First-principles data

At the RPBE//r2SCAN+rVV10 level, the reaction O(surface) + Cl2(g) → 2 Cl(surface) + 1/2 O2(g) on initially bare amorphous HfO2, after replacing 7.5 O per nm² by 2 Cl each (1.20 nm² cell) (remark: not checked against measurements; a rebuilt layer, which a real surface needn't reach; one patch of a glass that a learned potential made; the slab may be too thin) shows a coverage-averaged reaction energy, 0 → this coverage of 0.02 eV.